Calculated properties

1. H-covered 4H-SiC(11-20), reaction AlCH3(g) + H* → AlH(CH3)* (insertion in a surface bond) at a surface Si atom, 1.07 nm² cell: HSE06-D3(BJ)//r2SCAN+rVV10 with a ωB97M-V cluster correction (remark: not checked against measurements) E(TS) − E(adsorbed reactants) 1.33 eV, transition-state energy relative to the separated reactants 0.77 eV, reverse barrier height 1.86 eV, overall energy barrier (largest rise from any state to a subsequent one) 1.33 eV
2. c-Si, nearest-neighbor Te_Si–C_Si pair, charge +1, spin 1/2, about C3v symmetry, nucleus: Si with 4 Si at 2.34 to 2.41 Å, 3.76 Å from the atom with the most spin, mean of 6 alike: DD-PBE0 on HSE06 geometries (remark: sensitive to the k-mesh) local spin population from Voronoi analysis 0.010 electrons
3. hydroxylated α-cristobalite SiO2(101) (single silanols, 4.9 OH/nm²), O atom (in C12H21O5Ti; bonded to C and Ti; accepting an H bond from O; one of 2 alike) of the adsorbed product of the step O-Ti(C5Me5)(OMe)2* + O3 → O-Ti(OMe)2(C5Me5O3)* (earlier: Ti(C5Me5)(OMe)3 binds at O-H and loses OMe as MeOH), coverage 0.61 per nm²: PBEsol ΔSCF on r2SCAN+rVV10 geometries (remark: its lab check passed, but had no case like this; the product may have lower forms) O 1s core-level binding energy (CLBE, from the surface's pre-adsorption vacuum level, aligned to one measured peak) 537.26 eV, ΔEB(O 1s) relative to the substrate line -0.68 eV
4. zincblende GaAs (No. 216), Au_Ga defect, net spin 2 μB at charge 0 and 1 μB at charge -1: DD-r2SCAN (remark: the spin is unsure) ε(1−/0) − Ev 0.45 eV, Ec − ε(1−/0) 0.90 eV [observed: GaAs (F-43m): defect level above the valence band 0.397 eV (for Au, acceptor, substitutional, DLTS)]
5. amorphous Ta2O5 with a surface OH density of 4.7 nm⁻², adsorbed product of the step O-H* + O-Ti(NMe2)3* → (O)2Ti(NMe2)2* + HNMe2 (earlier: Ti(NMe2)4 binds at O-H and loses NMe2 as HNMe2), coverage 0.79 per nm²: r2SCAN on r2SCAN+rVV10 geometries (remark: one small patch, and a learned potential made the glass; the surface is metastable, as it has a lower form; the product may have lower forms) ΔE_vac (adsorbate-covered minus adsorbate-free surface) 0.03 eV
6. reaction Sc(Me-amd)Cp2(g) + 4 SiH2I2(g) → ScSi(s) + 3 SiI2(g) + 6 C2H2(g) + 2 HCN(g) + 13/2 H2(g) + 2 I(g), Me-amd: N,N'-dimethylacetamidinate: RPBE//rev-vdW-DF2 (remark: this method missed its lab check, putting depositions too far uphill) ΔEel for the reaction 23.81 eV, ΔG at 200 °C with each gas at 1 bar 12.52 eV, ΔG at 300 °C with each gas at 1 bar 10.47 eV, ΔG at 400 °C with each gas at 1 bar 8.41 eV
7. gas-phase dissociation SnMe2(CF3) → SnMe(CF3) + CH3: CCSD(T)//ωB97X-D3(BJ) (remark: not checked against measurements) bond dissociation energy at 0 K 1.57 eV
8. aqueous oxidation of the Si-H bond of Si-H on the dimer of a nine-atom cage cut from Si(100) and capped with H (a cluster model of silicon) by H2O2 with HCl, 3 further explicit waters, etchant at 1 mol/L, its parts already together, one-step oxidation: ωB97M-V/SMD//B3LYP-D4 (remark: this method missed its lab check; probably too high, as this functional overestimates saddles with a long O-O bond) activation Gibbs energy ΔG‡ with respect to separated reactants, Si–O and H–O bonds forming, Si–H and O–O bonds breaking, H transfer, 25 °C 134.6 kJ mol⁻¹
9. polar o-Hf0.75Zr0.25O2 with 3.12% of the cations replaced by Sr and 1.56% of the O sites left vacant as compensation, stress-free, one quasi-random Hf23Zr8SrO63 cell, uniform polarization reversal through the tetragonal structure: GGA-PBEsol (remark: not checked against measurements) energy barrier to polarisation reversal, ΔEb 60.8 meV per formula unit, E_reversed − E_initial (dopants fixed in place) 25.6 meV per formula unit, c-axis spontaneous polarization, half the polarization change on switching 49.7 μC/cm²
10. amorphous InGaZnO_x (In/Ga/Zn molar ratio 1/2/1), O atom (neighbours Ga at 1.88 Å (which has 4 O), In at 2.07 Å (4 O), Zn at 2.09 Å (4 O), Ga at 2.11 Å (5 O); 2.47 Å from the defect) at an O vacancy (charge +2; the missing O was bonded to 2 In, 1 Ga and 1 Zn; nearest metals Ga at 2.1 Å, In at 2.3 Å, Zn at 2.6 Å, In at 3.1 Å and Zn at 3.3 Å): LAK with a full core hole on r2SCAN geometries (remark: such values missed their lab check; a learned potential made the glass) chemical shift of the O K absorption edge onset vs. the same atom with the defect absent -0.58 eV, O K-edge XAS centroid shift vs. the same atom in the defect-free structure -0.37 eV
11. reaction Hf(MeCp)(NH2)* → Hf(MeCp)* + NH2* on Hf/N-terminated HfN(100): harmonic transition-state theory on r2SCAN+rVV10//rev-vdW-DF2 (remark: the same calculation in rev-vdW-DF2 missed its lab check on barriers) log10 of the forward rate constant in s⁻¹ at 200 °C -2.7, log10 of the forward rate constant in s⁻¹ at 300 °C 0.0, log10 of the forward rate constant in s⁻¹ at 400 °C 1.9, log10 of the reverse rate coefficient in s⁻¹ per surface site at 300 °C, for unit coverages of the reacting species 10.0
12. bilayer of a-Al2O3 on top of a-InGaZnO4, O atom (bonded to 1 H at 0.96 Å, 1 Ga at 2.17 Å, 1 Zn at 2.19 Å and 1 In at 2.28 Å; bonded to the added H; 1.0 Å into the amorphous InGaZnO4 from the interface) at an O vacancy with added H and F (charge +2; 0.1 Å into the amorphous Al2O3 from the interface) in a stack: HSE06 hybrid DFT (remark: one small model of the interface; includes a wider rearrangement of the stack) ground-state IAO charge of O -0.81 e
13. bare InP(110) surface, etch step SF6(g) → 2 F (each on 1 In) + SF4 (near the surface, with no covalent bond to it) (SF6 breaking its S-F bond), 1.47 nm² cell: RPBE//r2SCAN+rVV10 (remark: not checked against measurements) binding energy of the reactant on the surface before reaction (negative if bound) 0.19 eV
14. AP-stacked CdI2-type ZnBr2-on-SnSe2 bilayer in the AbC BaC registry, sites lettered from the bottom, anions in capitals, strained to a common lattice: DFT-LDA (remark: not checked against measurements) stacking energy with respect to AbC AcB 3.82 meV per unit cell, van der Waals gap (distance between facing atomic planes) 3.060 Å, electrostatic potential difference (vacuum above minus vacuum below) 128.3 mV, rigid-layer shear (C) mode frequency 14.7 cm-1, rigid-layer compressional mode frequency 27.5 cm-1
15. Sn substituting for Cu at the Σ5 (310)[001] symmetric tilt grain boundary in θ-CuAl2, 1.1 solute atoms per nm²: PBEsol + Landauer transport (remark: the same calculation in r2SCAN missed its lab check on pure metals' clean boundaries; may include another fault beside the boundary; may not be converged) impurity-induced excess boundary resistance (resistance × area) 0.081 fΩ m², RA 0.528 fΩ m², 1 − T̄ (T̄ = mean electron transmission probability) 33.6 %, specific Landauer conductance (per unit area) 0.6354 ×10¹⁵ S/m²
16. Ge(001)-(2×1) with all other surface sites capped by H, reaction Br* + H* → HBr(g) (recombinative desorption) at neighbouring atoms of two dimers in one row (Ge-Br and Sn-H), 2.56 nm² cell: r2SCAN+rVV10 (remark: not checked against measurements) ΔE_rxn (separated products) 2.12 eV, energy change of reaction up to the adsorbed products 1.76 eV, desorption energy of the gaseous product 0.37 eV
17. [Fe(C2H8N2)(OH)(H2O)3]+ (solvent: water), distorted octahedral, quintet, ligand bound by 2 amine N; ligand, in any protonation state: ethylenediamine: ωB97M-V/SMD//B3LYP-D4 with no outer waters intrinsic atomic orbital partial charge on iron 1.37 e, intrinsic atomic orbital charge on the ethylenediamine ligand 0.21 e, mean q_IAO per H₂O ligand 0.07 e, IAO partial charge of the OH ligand -0.78 e, q_IAO(most positive H) 0.426 e, integrated spin density on Fe 3.75
18. clean monoclinic HfO2(-111), reaction GaMe3 → GaMe2* + Me* (dissociative adsorption), 1.31 nm² cell: rev-vdW-DF2//r2SCAN+rVV10 (remark: not checked against measurements) reactant Ead (negative for exothermic adsorption) -1.27 eV, product energy relative to the isolated reactants -0.97 eV
19. HfO2 on Ge(001), Ge atom (bonded to 1 F at 1.78 Å and 3 Ge at 2.45 to 2.46 Å; bonded to the added F; 0.7 Å into the Ge from the interface) at a Ge dangling bond (backed by three Ge) with added F (charge 0; 0.1 Å into the amorphous HfO2 from the interface) in a stack: HSE06 ΔSCF (remark: atoms' shifts narrowly missed their lab check; one small model of the interface; includes a wider rearrangement of the stack; atoms move off their sites) Ge 2p BE shift (zero at the mean line inside defect-free Ge) 0.01 eV
20. amorphous InGaZnO_x (In/Ga/Zn molar ratio 1/1/2), In atom (bonded to 5 O; to 6 O without the defect; 2.77 Å from the defect) at an O vacancy (charge +2; the missing O was bonded to 2 In, 1 Ga and 1 Zn; nearest metals In at 2.3 Å, Zn at 2.5 Å, Ga at 2.8 Å, In at 2.8 Å and Ga at 3.0 Å): r2SCAN meta-GGA (remark: not checked against measurements; a learned potential made the glass; without the cell's charged background, about 0.2 eV higher per unit of positive charge; with the core hole its sign may differ) initial-state In 1s binding energy relative to the average for indium in the defect-free film 0.09 eV, In 1s BE shift (initial state only, same atom, defective minus pristine) 0.17 eV
21. amorphous InGaZnO_x (In/Ga/Zn molar ratio 3/2/1), In atom (bonded to 5 O; 2.54 Å from the defect) at an O vacancy (charge +2; the missing O was bonded to 1 In, 1 Ga and 1 Zn; nearest metals Ga at 2.2 Å, In at 2.5 Å, Zn at 2.6 Å, In at 3.1 Å and Ga at 3.5 Å): r2SCAN meta-GGA (remark: such values missed their lab check, which had only other elements; a learned potential made the glass) ¹¹⁵In nuclear quadrupole coupling constant (C_Q) -273 MHz, quadrupole asymmetry parameter η 0.56
22. zircon-type ZrSiO4, nearest-neighbor La_Zr–F_O pair, charge +1, spin 1/2, about C1 symmetry: r2SCAN on HSE06 geometries (remark: the defect's images may have set the spin's place) total spin-up minus spin-down population of the F atoms 0.00 electrons, total spin-up minus spin-down population of the La atoms 0.01 electrons, total spin-up minus spin-down population of the O atoms 1.03 electrons, total spin-up minus spin-down population of the Si atoms -0.01 electrons, total spin-up minus spin-down population of the Zr atoms -0.02 electrons
23. a free-standing (101) film of 8 cation layers cut from polar orthorhombic (Pca21) ZrO2, polar axis c, with 1 × (O replaced by NH) on each face per 37 Å² cell: PBEsol on r2SCAN+rVV10 geometries (remark: not checked against measurements; it may have no barrier to the lower form; sensitive to the arrangement of H; only metastable) E_vac(P+ face) − E_vac(P− face) -1.49 eV
24. PF2* dissociation to PF* + F* at the (100) surface of rhodium: harmonic transition-state theory on optB88-vdW//rev-vdW-DF2 (remark: the same calculation in rev-vdW-DF2 missed its lab check on barriers) log10 of the forward rate constant in s⁻¹ at 200 °C 8.1, log10 of the forward rate constant in s⁻¹ at 300 °C 8.9, log10 of the forward rate constant in s⁻¹ at 400 °C 9.5, log10 of the reverse rate coefficient in s⁻¹ per surface site at 300 °C, for unit coverages of the reacting species 3.7
25. a-Si4O5N2, reaction Si-O + H2 → Si-H + H-O of one molecule with one Si-O bond, at one 1.63 Å bond picked as typical, with the attacked Si bonded to 2 O and 2 N, and the leaving O to 2 Si at an angle of 152° to the bond: r2SCAN+rVV10 (remark: this method missed its lab check on reaction energies; a learned potential made the glass) change in Gibbs free energy on reaction at 1 bar per gaseous species and 25 °C 2.68 eV, change in Gibbs free energy on reaction at 1 bar per gaseous species and 400 °C 3.16 eV, change in Gibbs free energy on reaction at 1 bar per gaseous species and 900 °C 3.80 eV
26. N on O's site with added H near the interface of amorphous Al2O3 on amorphous InGa3Zn2O8, 0.2 Å into the amorphous InGa3Zn2O8 from interface 1: r2SCAN meta-GGA (remark: one site in one model; includes a wider rearrangement of the stack; an unsure charge correction; the passivant doesn't stay bonded at the defect; not checked against measurements) E_bind of H (isolated-atom reference, positive = stable against loss of the atom), same charge +4 with and without the atom 3.98 eV
27. α-Al2O3 (R-3c), N on O's site next to Zn on Al's site, charge -1, spin 1/2, about C1 symmetry, nucleus: Zn with 5 O at 1.94 to 2.19 Å and 1 N at 2.20 Å, part of the defect, 2.2 Å from the atom with the most spin: HSE06 hybrid DFT quadrupole coupling constant of ⁶⁷Zn 14.2 MHz, η 0.16, local spin population from Voronoi analysis 0.042 electrons, PAW-sphere s spin population of the atom 0.001 electrons, net p-electron spin within the atom's projector augmented-wave sphere 0.007 electrons, Nd↑ − Nd↓ in the atom's PAW sphere 0.031 electrons
28. A-La2O3, Sr_La defect, net spin 1 μB at charge 0 and 0 μB at charge -1: HISS (remark: the same atoms are lower as another defect; the host itself traps this carrier about as well; this method missed its lab check) ε(1−/0) − Ev 1.03 eV, Ec − ε(1−/0) 4.86 eV
29. amorphous indium-zinc oxide (1:5 In:Zn), Zn atom (bonded to 4 O; 3.59 Å from the defect) at interstitial H (charge +1; as a hydroxyl; nearest metals Zn at 2.2 Å, Zn at 2.4 Å, Zn at 2.5 Å, Zn at 2.6 Å and Zn at 3.0 Å): r2SCAN meta-GGA (remark: not checked against measurements; a learned potential made the glass; includes a lasting rearrangement of the glass; without the cell's charged background, about 0.2 eV higher per unit of positive charge; with the core hole its sign may differ) initial-state Zn 1s binding energy relative to the average for zinc in the defect-free film 0.63 eV, Zn 1s BE shift (initial state only, same atom, defective minus pristine) 0.12 eV
30. clean Ge(001)-(2×1) surface, band of the rock of SiH2 bonded to C and Ge (mixed with the rock of CH3 bonded to Si; one mode per cell) at the reacting site after the step SiH3CH3(g) → SiH2CH3* + H* (at the two atoms of one dimer (bare Ge and bare Ge)), 2.6 nm² cell: GGA-PBEsol (remark: not checked against measurements; the product may have lower forms) per-cell infrared absorption intensity for light polarized normal to the surface 0.5 km/mol
31. a Ti vacancy in a stack of amorphous HfO2 between TiN(001) electrodes, 4.2 Å inside the electrode from interface 1, at a site bonded to 6 N, 8.6×10¹³ per cm²: HSE06 hybrid DFT (remark: one site in one model; a hybrid's energy for a metal is a doubtful reference; not checked against measurements) E^f at the electrode EF against elemental hcp Ti 3.30 eV
32. Pd at an Ru site in a-Ru46W28N26, mean over sites: r2SCAN meta-GGA (remark: a learned potential made the glass) atoms-in-molecules (AIM) charge on Pd -0.24 e, Bader volume of Pd 14.7 Å^3, μ(Pd) 0 Bohr magnetons, distance between Pd and the closest atom 2.15 Å